First-principles data

DFT-PBEsol gives Cu2 Ni1 Pt1 (space group Pmm2, no. 25) a near-Fermi-level density of states (DOS, window half-width ≈ 0.2 eV) of 1.019 states/eV per atom, a Fermi velocity averaged over the Fermi surface of 2.683 10⁵ m/s and a largest atomic spin magnetic moment of 0.252 Bohr magnetons.